Computed values

| Crystal | Space group | Case | Functional | Remark | Result |
|---|---|---|---|---|---|
| TiMoS<sub>2</sub>TeSe | #156 | 2 + 2 superlattice | rVV10 | - | electronic density of states near the Fermi level (within about 0.4 eV) 0.433 states/eV per atom |
| Li4ReWS6 | R-3 | 1 + 1 superlattice | DFT (r2SCAN) | - | electronic density of states near the Fermi level (within about 0.4 eV) 0.479 states/eV per atom |
| Y<sub>2</sub>Ir<sub>2</sub>Zn | #71 | - | DFT-PBEsol | - | electronic density of states near the Fermi level (within about 0.4 eV) 0.524 states/eV per atom |
| Co3Ru3Al5Ge | Cmm2 | 1 + 1 superlattice | v2-sregTM | - | electronic density of states near the Fermi level (within about 0.4 eV) 0.469 states/eV per atom |
| AuB<sub>2</sub> | #191 | - | DFT-PBEsol | - | electronic density of states near the Fermi level (within about 0.4 eV) 0.335 states/eV per atom |
| Cr2Ir2CoNi | P-1 | 2 + 2 superlattice | DFT (r2SCAN) | - | electronic density of states near the Fermi level (within about 0.4 eV) 0.891 states/eV per atom |
| TaCo<sub>2</sub> | #227 | - | DFT-PBEsol | - | electronic density of states near the Fermi level (within about 0.4 eV) 1.395 states/eV per atom; spin polarization near the Fermi level -10.90 %; max. atomic spin moment m<sub>s</sub> 0.319 μB |
| Mg<sub>4</sub>Ru<sub>2</sub>CuAg | #123 | 1 + 1 superlattice | hybrid DFT (HSE06) | - | electronic density of states near the Fermi level (within about 0.4 eV) 0.325 states/eV per atom; arithmetic mean of the Voigt and Reuss shear moduli 58.55 GPa; VRH Young's modulus 147.4 GPa; C<sub>11</sub> 172.4 GPa; C<sub>12</sub> 60.53 GPa; C<sub>13</sub> 73.93 GPa |
| MgTaAu<sub>2</sub> | #123 | - | DFT (r2SCAN) | - | electronic density of states near the Fermi level (within about 0.4 eV) 0.523 states/eV per atom; arithmetic mean of the Voigt and Reuss shear moduli 51.37 GPa; VRH Young's modulus 137.0 GPa; C<sub>11</sub> 192.2 GPa; C<sub>12</sub> 102.3 GPa; C<sub>13</sub> 121.4 GPa |
| LiYbAg<sub>2</sub>SbP | #164 | 2 + 2 superlattice | DFT-PBEsol | doubtful: the average over energy may be far from the value at the Fermi level itself, and can even change the other way | electronic density of states near the Fermi level (within about 0.4 eV) 1.969 states/eV per atom |
| YPtSi<sub>2</sub> | #63 | - | OFR2 | - | electronic density of states near the Fermi level (within about 0.4 eV) 0.317 states/eV per atom |
| A15 Ta3Au | Pm-3n | - | hybrid DFT (HSE06) | - | electronic density of states near the Fermi level (within about 0.4 eV) 0.909 states/eV per atom |
| CaYSe<sub>2</sub> | #123 | - | DFT-PBEsol | - | electronic density of states near the Fermi level (within about 0.4 eV) 0.309 states/eV per atom |
| Mn<sub>2</sub>CoGa | #216 | - | MS-PBEl | doubtful: the run may have ended in a false, metastable or unconverged electronic or spin state | electronic density of states near the Fermi level (within about 0.4 eV) 0.457 states/eV per atom; spin polarization near the Fermi level 11.11 %; max. atomic spin moment m<sub>s</sub> 3.579 μB |
| Nb<sub>3</sub>Sb | #223 | - | DFT-PBEsol | - | electronic density of states near the Fermi level (within about 0.4 eV) 0.744 states/eV per atom |
| TaFe<sub>2</sub>Pt | #123 | - | DFT-PBEsol | - | electronic density of states near the Fermi level (within about 0.4 eV) 0.890 states/eV per atom; spin polarization near the Fermi level -49.42 %; max. atomic spin moment m<sub>s</sub> 1.594 μB; magnetocrystalline anisotropy energy (positive for an easy axis) 0.650 meV per atom; magnetocrystalline anisotropy constant K (K > 0 for an easy axis) 7.864 MJ/m³; element-resolved orbital moment for the most magnetic element 0.045 μB |